gaseous tBuI, name: tert-butyl iodide; binary-encounter-Bethe (BEB) theory on G0W0 levels//ωB97X-D3(BJ) (remark: not checked against measurements); electron energy at which the ionization cross section peaks 65 eV
the reaction Al(CH3)3Cl* → Al(CH3)2Cl* + CH3* on Al-terminated NiAl(100); harmonic transition-state theory on optB88-vdW//rev-vdW-DF2 (remark: the same calculation in rev-vdW-DF2 missed its lab check on barriers); log10 of the reverse rate constant in s⁻¹ at 300 °C, per site at unit coverages 2.1
zircon-type hafnium orthosilicate, nitrogen incorporated on the oxygen sublattice (NO), spin magnetic moments of 0 and 1 μB in charge states +1 and 0, respectively; HSE06 hybrid DFT (remark: one charge is never the lowest (negative U); the same atoms are lower as another defect; the spin is unsure; a lower electronic state was found; one vibration describes it poorly; such values missed their lab check); mean number of phonons emitted (Huang–Rhys factor) on relaxing in charge state +1 from the charge 0 geometry 28; ħΩ (charge +1, +1/0 configuration coordinate) 71 meV; mean number of phonons emitted (Huang–Rhys factor) on relaxing in charge state 0 from the charge +1 geometry 130; ħΩ (charge 0, +1/0 configuration coordinate) 35 meV
rutile TiO2 [P42/mnm], F on O's site next to F on O's site, charge +1, spin 1/2, about C1 symmetry, nucleus: Ti with 6 O at 1.86 to 2.03 Å, 2.87 Å from the atom with the most spin; PBEsol on HSE06 geometries (remark: hardly checked against measurements for such a metal; this charge is never the stable one; the orbital term is left out, and may be large); ⁴⁷Ti anisotropic hyperfine coupling b (A∥ = a + 2b) -1.63 MHz
one H-for-Si substitution 1.9 Å deep in TaSi₂(101̄2) with Si termination, vacancy formation included, H at the side of the vacancy; rev-vdW-DF2 (remark: this method missed its lab check on pure metals; metastable, as a structure with a displaced host atom lies over 1 eV lower); substitutional energy of H in place of Si (H from ½ H₂ gas, Si to bulk Si) 2.51 eV; segregation energy relative to the equivalent site 4.2 Å below the surface (negative if this site is favored) 0.14 eV
p(2×2) asymmetric-dimer reconstruction of clean Ge(100), C atom (in C6H18N3Ti; bonded to 3 H and N; one of 6 alike) of the adsorbed product of the step Ti(NMe2)4 → Ti(NMe2)3* + NMe2*, θ = 0.78 nm⁻²; r2SCAN ΔSCF on r2SCAN+rVV10 geometries (remark: not checked against measurements; the product may have lower forms); carbon 1s core-level binding-energy shift relative to C bonded to 3 H and N in gaseous Ti[N(CH3)2]4, mean of 8 atoms of this kind -0.18 eV; initial-state part of the C 1s shift (relative to C bonded to 3 H and N in gaseous Ti(NMe2)4, a mean over 8 such atoms) 1.55 eV; final-state (screening) part of the C 1s shift (relative to C bonded to 3 H and N in gaseous Ti(NMe2)4, a mean over 8 such atoms) -1.73 eV
HfZrO₄ (hafnium zirconate) [Pc], aluminum–yttrium defect pair (AlHf–YZr), polar orthorhombic phase, Hf and Zr in alternate (001) planes, charge -1, spin 1/2, about C1 symmetry, nucleus: Hf with 7 O at 2.03 to 2.28 Å, 4.63 Å from the atom with the most spin; r2SCAN on HSE06 geometries (remark: this charge is never the stable one; the isotropic part lacks core polarization); ¹⁷⁷Hf isotropic hyperfine parameter a_iso 3.45 MHz; ¹⁷⁷Hf anisotropic hyperfine parameter b (A∥ = a + 2b) 0.82 MHz
aqueous conversion of [Ti(C4H5O6)(OH)2(H2O)2]⁺ (distorted octahedral, singlet, ligand bound by 1 alcohol O and 1 alcohol OH, protonated at carboxyl O ×2 and coordinated alcohol O) to [Ti(C4H4O6)(OH)(H2O)3]⁺ (octahedral, singlet, ligand bound by 1 alcohol O and 1 carboxyl O, protonated at alcohol O and carboxyl O), balanced by liquid water; ligand, in any protonation state: L-tartrate; LC-ωPBE-D3(BJ)/SMD//B3LYP-D4 with no outer waters (remark: not checked against measurements); standard Gibbs free energy change at 25 °C -3.3 kJ mol⁻¹
rhodium (111) surface, bare before adsorption, with 12.1 × 10¹⁴ Cl atoms/cm² adsorbed, 0.75 nm² surface cell; r2SCAN+rVV10 (remark: a rebuilt layer, which a real surface needn't reach; from a provisional projection; r2SCAN+rVV10's magnetism here may be an artefact); baseline mean ICOHP per surviving Rh–Rh back bond, prior to modification, surface Rh that goes on to bond 1 added Cl -1.27 eV; avg. ICOHP (Rh–Rh back bonds, intact), after modification, surface Rh bound to 1 added Cl -1.22 eV
reaction N2H4* → 2 NH2* on Ir(211) precovered with 1.6 (MeCp) per nm², surface cell area 1.82 nm²; rev-vdW-DF2 (remark: this method missed its lab check on clean surfaces' barriers); intrinsic activation energy of the surface step, from the adsorbed reactant 0.20 eV; E_a,rev (from separately adsorbed products) 2.68 eV
SiO₂/4H-SiC(11̄00) interface, Si atom (bonded to 1 H at 1.74 Å and 3 C at 1.81 to 1.86 Å; bonded to the added H; 1.4 Å into the 4H-SiC from the interface) at interstitial H (charge +1; 2.9 Å into the 4H-SiC from the interface) in a stack; HSE06 ΔSCF (remark: atoms' shifts narrowly missed their lab check; one small model of the interface; the frozen core made Si's shifts 12% too large in test molecules); Si 2p chemical shift relative to the same atom in the absence of the defect 1.50 eV
ZrN (zirconium mononitride) [Fm3̄m], cadmium interstitial defect (Cdᵢ); PBEsol on r2SCAN geometries (remark: not checked against measurements; it pushes an atom of N off its site); dissolution energy of Cd, referenced to bulk Cd 11.55 eV
amorphous Ga-Zn-O with Ga:Zn = 2:1, O atom (bonded to 2 Ga and 1 Zn; 2.87 Å from the defect) at an O vacancy (charge 0; the missing O was bonded to 2 Ga and 1 Zn; nearest metals Ga at 1.5 Å, Ga at 1.5 Å, Zn at 2.3 Å, Ga at 2.9 Å and Ga at 3.3 Å); r2SCAN meta-GGA (remark: not checked against measurements; a learned potential made the glass; with the core hole its sign may differ); O 1s binding energy shift without final-state effects, relative to the O average in the defect-free film -0.46 eV; initial-state contribution to the O 1s binding energy shift, referenced to the same atom with no defect present -0.13 eV
bare cubic TaN(100), distorted, C atom (bonded to 2 H, N and C; one of 4 alike) of intact adsorbed SiH2(NEt2)2, coverage 0.65 per nm²; r2SCAN ΔSCF on r2SCAN+rVV10 geometries (remark: not checked against measurements; the thin slab distorts; the surface is metastable, as it has a lower form; the slab is probably too thin, so it may be 0.4 eV off); initial-state part of the C 1s shift (relative to C bonded to 2 H, N and C in gaseous SiH2(NEt2)2, after adding the adsorbate-free surface's work function) 0.83 eV
diamond cubic Si [Fd-3m], Bi on Si's site next to Pt on Si's site, charge 0, spin 1/2, about Cs symmetry, nucleus: Si with 3 Si at 2.34 Å and 1 Bi at 2.63 Å, 4.43 Å from the atom with the most spin; DD-PBE0 on HSE06 geometries (remark: the ground state is unsure); N↑ − N↓ in the atom's Voronoi cell 0.065 electrons
amorphous In-Ga-O with In:Ga = 1:5, O atom (bonded to 3 Ga; 3.19 Å from the defect) at interstitial H (charge +1; as a hydroxyl; nearest metals Ga at 2.3 Å, Ga at 2.5 Å, Ga at 2.6 Å, Ga at 2.7 Å and Ga at 2.9 Å); LAK on r2SCAN geometries (remark: such values missed their lab check; a learned potential made the glass); C_Q(¹⁷O) 4.69 MHz
4H-carborundum, complex formed by fluorine incorporated on the carbon sublattice and vanadium incorporated on the silicon sublattice, 4H polytype, charge +1, spin 3/2, on the hexagonal site of C and the quasi-cubic site of Si, about C1 symmetry, nucleus: Si with 4 C at 1.87 to 1.89 Å, 5.31 Å from the atom with the most spin; HSE06 hybrid DFT (remark: this charge is never the stable one; a state with opposed spins is lower; the ground state is unsure; the isotropic part lacks core polarization); Fermi-contact hyperfine coupling a for silicon-29 -14.4 MHz; ²⁹Si anisotropic HFCC A_aniso (A∥ = A_iso + 2A_aniso) -1.16 MHz
bare (0001) β-Si₃N₄, Si atom (bonded to 3 C and N; Si-C 1.86 to 1.88 Å, Si-N 1.88 Å) of intact adsorbed SiMe3(NHSiMe3), θ = 0.67 nm⁻²; r2SCAN on r2SCAN+rVV10 geometries (remark: the surface is metastable, as it has a lower form; at best metastable, as a reacted form is lower); net Bader charge of the silicon atom in the ground state 2.81 e; Si Bader charge (core-hole state, incl. hole charge) 1.93 e; gain in QTAIM electron population of the adsorbate due to the core hole (exaggerates the charge transfer) 0.16
solid Ti(C3H9SSi)2(C5H5)2 (C3H9SSi has SMILES C[Si](C)(C)[S-]), molecular crystal, sp. gr. P21/c, Z(primitive) = 8; PBE0-D4//rev-vdW-DF2 (remark: the same calculation in rev-vdW-DF2 missed its lab check on differences between like compounds); electronic sublimation energy (no vibrational corrections) 122.0 kJ mol⁻¹; ΔH_sub(298 K) estimated as ΔE_static − 2RT 117.0 kJ mol⁻¹; ΔE_disp (D4 part of the static sublimation energy) 131.8 kJ mol⁻¹
HBr on (110)-oriented tetragonal MoSi₂ with a mixed Mo/Si terminating layer; rev-vdW-DF2 (remark: this method missed its lab check on binding energies); harmonic Gibbs free energy of adsorption at 10 Pa and 200 °C 0.44 eV; harmonic Gibbs free energy of adsorption at 10 Pa and 300 °C 0.64 eV; harmonic Gibbs free energy of adsorption at 10 Pa and 400 °C 0.85 eV
Br-substituted 2H-WSe₂ (P63/mmc, 1% of Se replaced, N_Br = 3.2×10²⁰ cm⁻³), neutral dopants periodically arranged in the layered bulk, cell fixed to the undoped r2SCAN+rVV10 one, spin-orbit interaction omitted; LAK on r2SCAN+rVV10 geometries (remark: not checked against measurements); dopant-induced VB edge shift (host-core reference) -0.016 eV; spectral weight retained by the valence band edge 99 %; atom-projected weight of Br at the valence band edge E_V 0.1 %; conduction-band shift ΔE_c relative to the undoped crystal, aligned at the host cores -0.052 eV; unfolded weight at the conduction band edge E_c 90 %; fraction of the conduction band edge state on bromine 1.7 %
GaP (gallium(III) phosphide), cadmium–vacancy defect pair (CdGa–VGa), charge -2, atom: Cd with 4 P at 2.50 to 2.76 Å, part of the defect; r2SCAN ΔSCF (remark: such values missed their lab check, which had only other elements; one k-point can split like atoms by about 0.3 eV); Cd 3d core-level binding energy shift relative to substitutional Cd on the Ga site in charge state -1 0.12 eV; initial-state contribution to the Cd 3d core-level shift relative to substitutional Cd on the Ga site in charge state -1 0.04 eV; final-state component of the Cd 3d CLS (vs. Cd_Ga with q = -1) 0.08 eV
otherwise clean InN(101̄0) surface, reaction Ga(C2H5)3(g) + NH2* → NH(Ga(C2H5)2)* + C2H6(g) (exchange with a surface group; the two bonds swap partners) at a surface In atom, H* on an N next to the site, 1.61 nm² cell; rev-vdW-DF2//r2SCAN+rVV10 (remark: not checked against measurements; the surface rearranged as it relaxed); ΔE_ads before reaction (negative if bound) -1.49 eV
exchange reaction SiHCl₂CH₂CH₃(g) + Zn(C₂H₅)₂(g) → SiCl₂(CH₂CH₃)₂(g) + ZnH(C₂H₅)(g); ωB97M-V//ωB97X-D3(BJ) (remark: not checked against measurements); ΔH‡ (298 K, singlet path, vs. separated reactants) 107.9 kJ mol⁻¹